crystal	space group	case	method	remark	result	measured
Pd5CuSn2	Pmm2	-	PET-OMat-S (machine-learned potential)	-	Voigt–Reuss–Hill shear modulus 21.44 GPa; Young's modulus E in the Hill approximation 61.28 GPa	-
hexagonal Pd4InBi	P-6m2	-	PET-OMat-S (machine-learned potential)	-	Voigt–Reuss–Hill shear modulus 18.26 GPa; Young's modulus E in the Hill approximation 52.08 GPa; C11 163.6 GPa; C12 126.8 GPa; C13 71.10 GPa; C33 191.8 GPa	-
cubic LiPd7	Fm-3m	-	LDA	-	Voigt–Reuss–Hill shear modulus 63.16 GPa; Young's modulus E in the Hill approximation 171.3 GPa; C11 250.8 GPa; C12 172.1 GPa; C44 86.74 GPa; polycrystalline Poisson's ratio ν (Hill average) 0.356	-
tetragonal BSbO4	I-4	-	SevenNet-0+D3(BJ) (machine-learned potential)	-	Voigt–Reuss–Hill shear modulus 20.90 GPa; Young's modulus E in the Hill approximation 52.18 GPa; C11 66.28 GPa; C12 0.28 GPa; C13 31.79 GPa; C33 62.49 GPa	-
monoclinic In2GaAlSb4	Cm	-	SevenNet-0 (machine-learned potential)	-	Voigt–Reuss–Hill shear modulus 13.20 GPa; Young's modulus E in the Hill approximation 35.58 GPa; polycrystalline Poisson's ratio ν (Hill average) 0.347; Vickers hardness predicted by an empirical model 1.994 GPa; longitudinal acoustic velocity (polycrystalline average) 3.336 km/s; shear sound speed (polycrystalline) 1.613 km/s	-
hexagonal WO3	P6/mmm	-	PBEsol	-	Voigt–Reuss–Hill shear modulus 117.3 GPa; Young's modulus E in the Hill approximation 290.8 GPa; C11 390.1 GPa; C12 91.36 GPa; C13 32.35 GPa	-
tetragonal YInN2	P4/mmm	-	MACE-MPA-0 (machine-learned potential)	-	Voigt–Reuss–Hill shear modulus 91.48 GPa; Young's modulus E in the Hill approximation 227.6 GPa; C11 304.4 GPa; C12 67.97 GPa; C13 88.39 GPa; C33 240.1 GPa	-
orthorhombic La4N2Se3	Pnnm	-	SevenNet-l3i5 (machine-learned potential)	-	Voigt–Reuss–Hill shear modulus 27.00 GPa; Young's modulus E in the Hill approximation 70.52 GPa; polycrystalline Poisson's ratio ν (Hill average) 0.306; longitudinal acoustic velocity (polycrystalline average) 4.099 km/s; shear sound speed (polycrystalline) 2.167 km/s; Debye temperature from elastic wave velocities 242.4 K	-
TaNbC2	P4/mmm	-	SevenNet-0 (machine-learned potential)	-	Voigt–Reuss–Hill shear modulus 133.9 GPa; Young's modulus E in the Hill approximation 350.8 GPa; C11 474.3 GPa; C12 290.0 GPa; C13 156.3 GPa; C33 612.3 GPa	-
zinc blende GaP	F-43m	-	GFN1-xTB (tight binding)	-	Voigt–Reuss–Hill shear modulus 39.49 GPa; Young's modulus E in the Hill approximation 99.42 GPa; C11 105.5 GPa; C12 50.24 GPa; C44 50.15 GPa; polycrystalline Poisson's ratio ν (Hill average) 0.259	shear modulus 56.5 GPa, Young's modulus 142 GPa, C11 142 GPa (293 K), C12 62.03 GPa, C44 70.33 GPa (single crystal, 300 K), Poisson's ratio 0.31 (single crystal)
γ-InSe	R3m	-	PBE+D3(BJ)	-	Voigt–Reuss–Hill shear modulus 14.92 GPa; Young's modulus E in the Hill approximation 37.78 GPa; C11 64.25 GPa; C12 20.60 GPa; C13 13.27 GPa	-
cubic Lu4PN3	Pm-3m	-	PBEsol	doubtful	Voigt–Reuss–Hill shear modulus 114.4 GPa; Young's modulus E in the Hill approximation 268.6 GPa; C11 315.1 GPa; C12 48.20 GPa; C44 103.3 GPa; polycrystalline Poisson's ratio ν (Hill average) 0.174	-
orthorhombic RhPtO4	Cmmm	-	SevenNet-0 (machine-learned potential)	-	Voigt–Reuss–Hill shear modulus 65.72 GPa; Young's modulus E in the Hill approximation 179.9 GPa	-
tetragonal In3P2As	I-4m2	-	rev-vdW-DF2	-	Voigt–Reuss–Hill shear modulus 27.11 GPa; Young's modulus E in the Hill approximation 70.07 GPa; C11 98.42 GPa; C12 26.19 GPa; C13 44.33 GPa; C33 79.64 GPa	-
orthorhombic W3Cr5	Cmm2	-	PET-OMat-S (machine-learned potential)	-	Voigt–Reuss–Hill shear modulus 124.5 GPa; Young's modulus E in the Hill approximation 318.1 GPa; polycrystalline Poisson's ratio ν (Hill average) 0.278; longitudinal acoustic velocity (polycrystalline average) 5.701 km/s; shear sound speed (polycrystalline) 3.162 km/s; Debye temperature from elastic wave velocities 440.1 K	-
orthorhombic TiSiO4	Cmmm	-	MACE-MPA-0+D3(BJ) (machine-learned potential)	-	Voigt–Reuss–Hill shear modulus 158.1 GPa; Young's modulus E in the Hill approximation 395.0 GPa; polycrystalline Poisson's ratio ν (Hill average) 0.249; longitudinal acoustic velocity (polycrystalline average) 10.54 km/s; shear sound speed (polycrystalline) 6.094 km/s; Debye temperature from elastic wave velocities 964.8 K	-
tetragonal Ga4AlNAs4	I-4m2	-	GFN1-xTB (tight binding)	-	Voigt–Reuss–Hill shear modulus 29.99 GPa; Young's modulus E in the Hill approximation 77.83 GPa; C11 117.5 GPa; C12 31.99 GPa; C13 48.01 GPa; C33 87.71 GPa	-
cubic Rh2P	Fm-3m	at the lattice parameters of Rh2As	MACE-MPA-0 (machine-learned potential)	-	Voigt–Reuss–Hill shear modulus 66.98 GPa; Young's modulus E in the Hill approximation 173.7 GPa; C11 305.0 GPa; C12 61.13 GPa; C44 43.80 GPa; polycrystalline Poisson's ratio ν (Hill average) 0.297	-
CuAu-ordered GaAlAs2	-	-	PET-OMAD-S (machine-learned potential)	-	Voigt–Reuss–Hill shear modulus 36.66 GPa; Young's modulus E in the Hill approximation 92.63 GPa; polycrystalline Poisson's ratio ν (Hill average) 0.264; Vickers hardness predicted by an empirical model 5.535 GPa; longitudinal acoustic velocity (polycrystalline average) 5.048 km/s; shear sound speed (polycrystalline) 2.860 km/s	-
trigonal InGa3P3As	P3m1	-	PET-OMAD-S (machine-learned potential)	-	Voigt–Reuss–Hill shear modulus 37.35 GPa; Young's modulus E in the Hill approximation 95.03 GPa; C11 121.6 GPa; C12 50.36 GPa; C13 32.89 GPa; C33 150.3 GPa	-
rhombohedral AgCoO2	R-3m	at the lattice parameters of NaCoO2	LDA	-	Voigt–Reuss–Hill shear modulus 29.53 GPa; Young's modulus E in the Hill approximation 86.05 GPa; C11 432.6 GPa; C12 246.8 GPa; C13 316.6 GPa	-
orthorhombic Hf2ZrNbN4	Pmm2	-	MACE-MPA-0 (machine-learned potential)	-	Voigt–Reuss–Hill shear modulus 109.8 GPa; Young's modulus E in the Hill approximation 289.9 GPa; polycrystalline Poisson's ratio ν (Hill average) 0.320; longitudinal acoustic velocity (polycrystalline average) 6.258 km/s; shear sound speed (polycrystalline) 3.218 km/s; Debye temperature from elastic wave velocities 472.8 K	-
TaNb3Mo2C3	P3m1	-	PET-OMat-S (machine-learned potential)	-	Voigt–Reuss–Hill shear modulus 103.1 GPa; Young's modulus E in the Hill approximation 269.4 GPa; C11 412.0 GPa; C12 127.6 GPa; C13 149.8 GPa; C33 404.2 GPa	-
cubic Pt3Fe	Pm-3m	at the lattice parameters of Ni3Fe	MACE-MPA-0 (machine-learned potential)	-	Voigt–Reuss–Hill shear modulus 346.0 GPa; Young's modulus E in the Hill approximation 919.2 GPa; C11 1219 GPa; C12 728.5 GPa; C44 436.0 GPa; polycrystalline Poisson's ratio ν (Hill average) 0.328	-